Simulation summary

## ordered Mg<sub>0.2</sub>Hg<sub>0.8</sub>Te (I-4m2), O<sub>i</sub>
r2SCAN+rVV10 results
binding energy E<sub>b</sub> of one inserted O atom: 1.47 eV
lattice volume expansion due to a single oxygen interstitial: -7.8 Å³
total magnetic moment of the cell with one extra O atom relative to the pristine cell: 0.00 μB

## Co<sub>13</sub>Pt<sub>3</sub> (P-6m2), O<sub>i</sub>
DFT (r2SCAN) results
binding energy E<sub>b</sub> of one inserted O atom: 0.95 eV
lattice volume expansion due to a single oxygen interstitial: 8.6 Å³
total magnetic moment of the cell with one extra O atom relative to the pristine cell: 0.67 μB

## ordered Hf<sub>0.8</sub>Ti<sub>0.2</sub>N (R-3m), O<sub>i</sub>
DFT (r2SCAN) results
binding energy E<sub>b</sub> of one inserted O atom: 0.83 eV
lattice volume expansion due to a single oxygen interstitial: 11.8 Å³
total magnetic moment of the cell with one extra O atom relative to the pristine cell: 0.00 μB

## Ti2NbSn (Cmcm), interstitial O
DFT (r2SCAN) results
binding energy E<sub>b</sub> of one inserted O atom: 4.67 eV
lattice volume expansion due to a single oxygen interstitial: 4.4 Å³
total magnetic moment of the cell with one extra O atom relative to the pristine cell: 0.00 μB

## Hf<sub>5</sub>N<sub>2</sub> (C2/c), O<sub>i</sub>
DFT (r2SCAN) results
binding energy E<sub>b</sub> of one inserted O atom: 5.31 eV
lattice volume expansion due to a single oxygen interstitial: -0.2 Å³
total magnetic moment of the cell with one extra O atom relative to the pristine cell: 0.00 μB

## Zr<sub>5</sub>RuSb<sub>2</sub> (I4/mcm), O<sub>i</sub>
DFT (r2SCAN) results
binding energy E<sub>b</sub> of one inserted O atom: 5.41 eV
lattice volume expansion due to a single oxygen interstitial: 8.3 Å³
total magnetic moment of the cell with one extra O atom relative to the pristine cell: 0.00 μB

## Co3S4 (Fd-3m), interstitial O
DFT (r2SCAN) results
binding energy E<sub>b</sub> of one inserted O atom: 0.26 eV
lattice volume expansion due to a single oxygen interstitial: 9.3 Å³
total magnetic moment of the cell with one extra O atom relative to the pristine cell: 0.00 μB

## Ti<sub>4</sub>GaN<sub>2</sub> (Cmcm), O<sub>i</sub>
DFT (r2SCAN) results
binding energy E<sub>b</sub> of one inserted O atom: 3.00 eV
lattice volume expansion due to a single oxygen interstitial: 8.2 Å³
total magnetic moment of the cell with one extra O atom relative to the pristine cell: 0.00 μB

## monoclinic Ga<sub>2</sub>S<sub>3</sub>, O<sub>i</sub>
DFT (r2SCAN) results
binding energy E<sub>b</sub> of one inserted O atom: 0.41 eV
lattice volume expansion due to a single oxygen interstitial: 15.5 Å³
total magnetic moment of the cell with one extra O atom relative to the pristine cell: 0.00 μB

## ordered CdTe<sub>0.25</sub>Se<sub>0.75</sub> (P-43m), O<sub>i</sub>
r2SCAN+rVV10 results
binding energy E<sub>b</sub> of one inserted O atom: 0.05 eV
lattice volume expansion due to a single oxygen interstitial: 9.9 Å³
total magnetic moment of the cell with one extra O atom relative to the pristine cell: 0.00 μB

## Ca<sub>2</sub>ZnGa<sub>3</sub> (Cm), O<sub>i</sub>
DFT (r2SCAN) results
binding energy E<sub>b</sub> of one inserted O atom: 3.33 eV
lattice volume expansion due to a single oxygen interstitial: 9.7 Å³
total magnetic moment of the cell with one extra O atom relative to the pristine cell: 0.00 μB

## spinel MgMn<sub>2</sub>O<sub>4</sub> (I4<sub>1</sub>/amd), O<sub>i</sub>
DFT (r2SCAN) results
binding energy E<sub>b</sub> of one inserted O atom: -1.60 eV
lattice volume expansion due to a single oxygen interstitial: 8.3 Å³
total magnetic moment of the cell with one extra O atom relative to the pristine cell: 0.00 μB
absolute value of the volume change upon addition of a single oxygen atom: 8.33 Å³

## WRh<sub>5</sub> (Cmmm), O<sub>i</sub>
DFT (r2SCAN) results
binding energy E<sub>b</sub> of one inserted O atom: -0.65 eV
lattice volume expansion due to a single oxygen interstitial: 10.3 Å³
total magnetic moment of the cell with one extra O atom relative to the pristine cell: 0.00 μB

## Pd<sub>9</sub>Si<sub>2</sub> (Pnma), O<sub>i</sub>
DFT (r2SCAN) results
binding energy E<sub>b</sub> of one inserted O atom: 0.10 eV
lattice volume expansion due to a single oxygen interstitial: 14.5 Å³
total magnetic moment of the cell with one extra O atom relative to the pristine cell: 0.00 μB

## Mn5GeSi2 (Amm2), interstitial O
DFT (r2SCAN) results
binding energy E<sub>b</sub> of one inserted O atom: 2.51 eV
lattice volume expansion due to a single oxygen interstitial: 4.7 Å³
total magnetic moment of the cell with one extra O atom relative to the pristine cell: 0.74 μB

## Pt<sub>3</sub>Ge<sub>4</sub> (R-3m), O<sub>i</sub>
DFT (r2SCAN) results
remark: with the framework broken
binding energy E<sub>b</sub> of one inserted O atom: 1.06 eV